First-principles data

compound	space group	system	theory	remark	result
antiperovskite Ca3SnO	Pm-3m	+0.75% biaxial strain in the (110) plane	HSE06 hybrid DFT	-	theoretical bandgap 0.44 eV
NaUN4	R-3m	-	DFT (PBEsol)	-	theoretical bandgap 0.00 eV
TiVMn2S8	P-1	P-1 order with 33% unlike pairs	HSE06 hybrid DFT	-	theoretical bandgap 0.00 eV
GaZn4Cu5	P4/mmm	-	PET-OMAD-S (machine-learned potential)	without LO-TO splitting	highest-frequency Γ mode without LO–TO splitting 204 cm^-1
FeZrSb	P63mc	-	HSE06 hybrid DFT	-	DOS near EF (about ±0.2 eV) 0.305 states/eV per atom; spin polarization near the Fermi level -21.78 %; maximum atom-resolved spin moment 2.475 Bohr magnetons
RbO3I	R3m	on the lattice of KO3I	r2SCAN meta-GGA	-	mean Rb-site bond distance (CN = 12) 3.170 Å
Mg3Pd4Sn2	P-3m1	-	PET-MAD-S 1.6 (machine-learned potential)	-	formation energy from the elements -0.61 eV atom⁻¹
ZnNi2Sc	P4/mmm	-	DFT-LDA	-	DOS near EF (about ±0.2 eV) 0.470 states/eV per atom; Fermi velocity averaged over the Fermi surface 4.304 10⁵ m/s; modulus of rigidity (Hill average) 50.54 GPa; E_Hill 137.5 GPa; elastic modulus C11 189.9 GPa; elastic modulus C12 165.6 GPa
AuRuF6	P-31c	-	DFT (PBEsol)	-	magnetization M 0.38 Bohr magnetons per atom
GeBrF3	Cmc21	under 3 GPa pressure	HSE06+BSE	-	binding energy Eb of the lowest-energy direct exciton 1.873 eV; index of refraction at 589 nm (excitons included) 1.698
Ga4NiPt2Y	R-3m	-	r2SCAN meta-GGA	-	theoretical bandgap 0.00 eV
NbW2Al	P4/mmm	P4/mmm order with 67% unlike pairs	HSE06 hybrid DFT	-	DOS near EF (about ±0.4 eV) 0.541 states/eV per atom